Calculated properties

Compound & Case & Theory & Remark & Free-surface segregation energy from a substitutional site in bulk Mo (negative if bound) (solute left where the cleavage finds it) [eV] \\
\hline
Cl at the Σ13 (510)[001] symmetric tilt grain boundary in bcc Mo & one solute atom per 0.76 nm² & r²SCAN & not checked against measurements & -6.00 \\